First-principles data

| formula | space group | case | method | remark | result |
|---|---|---|---|---|---|
| amorphous In-Zn oxide (In:Zn = 1:3) | - | O atom (neighbours Zn at 1.89 Å (which has 3 O), In at 2.09 Å (4 O), In at 2.13 Å (6 O); 3.0 Å from the defect) at an O vacancy holding one H (charge -1; as H on metal; the missing O was bonded to 1 In and 3 Zn; nearest metals Zn at 2.0 Å, Zn at 2.1 Å, Zn at 2.4 Å, In at 2.5 Å and Zn at 3.1 Å) | r2SCAN ΔSCF | not checked against measurements; a learned potential made the glass; it may ionize in a larger cell; metals trap two of the electrons, and in HSE06 such forms are almost never as stable as charge +1; includes a lasting rearrangement of the glass; without the cell's charged background, about 0.2 eV higher per unit of positive charge | O 1s core-level binding energy shift relative to the O average in the defect-free film -0.66 eV |
| cubic rocksalt (B1) AlN with magnesium and titanium substituting 12.5% and 12.5% of the cations, respectively | - | stress-free, one quasi-random Al36Mg6Ti6N48 cell | HSE06 on r2SCAN+rVV10 geometries | this method missed its lab check | computed VBM–CBM gap (counting any defect levels) 2.26 eV |
| the reactant complex of the gas-phase ligand exchange AlF3 + SiH2Cl2 → AlHF2 + SiHCl2F | - | singlet | ωB97X-D3(BJ) | - | entropy difference ΔS vs. free reactants (298 K, 1 bar) -145.2 J/(mol K); Al–Cl bond length (additional bond between the reactants) 2.38 angstrom; MBO of the extra Al–Cl bond between the two reactants 0.49; q_Hirshfeld (first reactant fragment) -0.26 e |
| InGaZnO4 | #10 | point defect Hg_Ga, with its cations ordered, net spin 1 μB at charge 0 and 0 μB at charge -1 | r2SCAN meta-GGA | such values missed their lab check | ħω_eff, charge state q = 0, along the 0/-1 configuration coordinate 30 meV; reorganisation energy λ for q = -1, starting at the q = 0 equilibrium geometry 0.68 eV; mean number of phonons emitted (Huang–Rhys factor) on relaxing in charge state -1 from the charge 0 geometry 17; ħω_eff, charge state q = -1, along the 0/-1 configuration coordinate 31 meV; emission FWHM at 0 K for electron capture in charge state 0 0.43 eV |